Q: What does DFT-r2SCAN give for a neutral vacant O site (Va_O) in Cl2Cu3H6NiO6 [No. 166] (36-atom supercell, referenced to the pure elements)?
A: The E_form is 3.63 eV.

Q: What does MACE-MPA-0 (machine-learned potential) give for a neutral vacant Al site (Va_Al) (6-fold site) in Al2O3 [No. 194] (40-atom cell, Al-rich growth conditions)?
A: The E_form is 10.37 eV.

Task: estimate the DFT-PBEsol result for a neutral vacant Cd site (Va_Cd) (next to 4 Se) in Cd2Mg2Se3Te [No. 160] (32-atom supercell, referenced to the pure elements).
Answer: E_form 3.26 eV

Q: What does DFT-PBEsol give for neutral Cu in an interstitial position (Cu_i) in Br2Cs2ORb2 [No. 139] (35-atom supercell, referenced to the pure elements)?
A: The E_form is 2.29 eV.

Q: What does DFT-r2SCAN give for a neutral vacant Ti site (Va_Ti) (site 2 of 3) in PdRu4Ti5 [No. 123] (40-atom supercell, referenced to the pure elements)?
A: The E_form is 3.36 eV.

Q: What does DFT-PBEsol give for a neutral vacant Zn site (Va_Zn) (5-fold site) in Au4Ba2GaZn3 [No. 115] (30-atom supercell, referenced to the pure elements)?
A: The E_form is 0.65 eV.

Q: What does PET-MAD-S 1.6 (machine-learned potential) give for neutral Tl on the Ca site (Tl_Ca) in CaTl3 [No. 221] (32-atom cell, Ca-rich growth conditions)?
A: The E_form is 1.98 eV.

Task: estimate the DFT-HSE06 result for a neutral vacant P site (Va_P) in As2In3P [No. 186] (36-atom supercell, referenced to the pure elements) (remark: doubtful: it includes the strain energy of another functional's geometry).
Answer: E_form 2.99 eV

Q: What does r²SCAN+D3(BJ) give for a neutral vacant Se site (Va_Se) (site 1 of 3) in HfSe3TaTe [No. 156] (24-atom supercell, referenced to the pure elements)?
A: The E_form is 4.15 eV.

Q: What does DFT-r2SCAN give for neutral Al on the As site (Al_As) in AlAsB4N4 [No. 119] (50-atom supercell, referenced to the pure elements)?
A: The E_form is 0.70 eV.

Task: estimate the DFT (LDA) result for a neutral vacant Zr site (Va_Zr) in MoO4Zr [No. 65] (24-atom supercell, referenced to the pure elements) (remark: doubtful: it includes the strain energy of another functional's geometry).
Answer: E_form 6.58 eV

Q: What does DFT-PBEsol give for neutral Ru on the B site (Ru_B) in BRu3Ta [No. 221] (40-atom supercell, referenced to the pure elements)?
A: The E_form is 7.24 eV.

Q: What does DFT-r2SCAN give for neutral Li in an interstitial position (Li_i) in Mn3O8Te [No. 3] (24-atom supercell, referenced to the pure elements)?
A: The E_form is -2.37 eV.

Q: What does TM give for neutral Li on the Hf site (Li_Hf) in Cs2HfLi2Se4 [No. 21] (36-atom supercell, referenced to the pure elements) (remark: doubtful: it includes the strain energy of another functional's geometry)?
A: The E_form is 5.22 eV.

Task: estimate the DFT-PBEsol result for neutral Co on the Zn site (Co_Zn) in CoO2Zn [No. 7] (32-atom supercell, referenced to the pure elements).
Answer: E_form 1.70 eV

Q: What does DFT-PBEsol give for a neutral vacant Ti site (Va_Ti) (next to 10 Si, 2 Ti and 2 W) in GeSi7Ti3W [No. 3] (36-atom supercell, referenced to the pure elements)?
A: The E_form is 3.81 eV.

Q: What does SevenNet-0 (machine-learned potential) give for neutral W on the Nb site (W_Nb) in GeNbSi3W [No. 99] (24-atom supercell, referenced to the pure elements)?
A: The E_form is 0.55 eV.

Q: What does DFT-PBEsol give for a neutral Rh-on-Ge antisite (9-fold site) in ZrRh6Ge4 [P-6m2] (33-atom cell, from the pure elements)?
A: The E_form is 4.32 eV.

Q: What does r²SCAN+SOC give for a neutral vacant Ta site (Va_Ta) (site 2 of 2) in C4HfTa3 [No. 139] (32-atom supercell, referenced to the pure elements) (remark: doubtful: it includes the strain energy of another functional's geometry)?
A: The E_form is 4.68 eV.

Task: estimate the DFT-PBEsol result for a neutral vacant P site (Va_P) (5-fold site) in Cu4La3O2P4 [No. 139] (26-atom supercell, referenced to the pure elements).
Answer: E_form 1.70 eV

Q: What does DFT-HSE06 give for a neutral O vacancy (3-fold site) in Hf3SiO8 [P-43m] (48-atom cell, from the pure elements) (remark: doubtful)?
A: The E_form is 6.33 eV.

Task: estimate the DFT-r2SCAN result for a neutral vacant Y site (Va_Y) (site 1 of 3) in LaO6Y3 [No. 146] (30-atom supercell, referenced to the pure elements).
Answer: E_form 14.28 eV

Q: What does rVV10 give for a neutral vacant S site (Va_S) (next to 1 Sn and 2 Ta) in S4Se2Sn2Ta [No. 12] (27-atom supercell, referenced to the pure elements)?
A: The E_form is 1.80 eV.

Task: estimate the DFT (LDA) result for neutral P on the As site (P_As) in Al2AsGa2P3 [No. 5] (32-atom supercell, referenced to the pure elements) (remark: doubtful: it includes the strain energy of another functional's geometry).
Answer: E_form -0.19 eV

Q: What does MACE-MPA-0 (machine-learned potential) give for a neutral Ag self-interstitial (Ag_i) in Ag15Pd [No. 187] (32-atom cell, Ag-rich growth conditions)?
A: The E_form is 3.36 eV.

Task: estimate the DFT-PBEsol result for a neutral vacant Sc site (Va_Sc) in AgGa2Sc2 [No. 127] (30-atom supercell, referenced to the pure elements).
Answer: E_form 3.09 eV

Task: estimate the MS1 result for neutral Ta on the Ni site (Ta_Ni) in Ni2Ta3 [No. 139] (25-atom cell, Ta-rich growth conditions) (remark: doubtful: it includes the strain energy of another functional's geometry).
Answer: E_form 0.89 eV

Task: estimate the DFT-PBEsol result for a neutral vacant Ti site (Va_Ti) in N2OTi6 [No. 162] (27-atom supercell, referenced to the pure elements).
Answer: E_form 3.60 eV

Q: What does DFT-HSE06 give for neutral Y on the Sc site (Y_Sc) in Pd2ScY [No. 225] (32-atom supercell, referenced to the pure elements) (remark: doubtful: it includes the strain energy of another functional's geometry)?
A: The E_form is 0.03 eV.

Task: estimate the DFT-r2SCAN result for a neutral Hf vacancy in HfTa3Nb2N6 [P3m1] (48-atom cell, from the pure elements).
Answer: E_form 1.27 eV

Task: estimate the BLYP result for a neutral vacant Ni site (Va_Ni) in CuNiSn2 [No. 51] (32-atom supercell, referenced to the pure elements) (remark: doubtful: it includes the strain energy of another functional's geometry).
Answer: E_form -0.13 eV

Q: What does r²SCAN+SOC give for neutral Hf on the Rh site (Hf_Rh) (site 2 of 3) in Ge3HfLa2Rh4 [No. 115] (30-atom supercell, referenced to the pure elements) (remark: doubtful: it includes the strain energy of another functional's geometry)?
A: The E_form is 1.54 eV.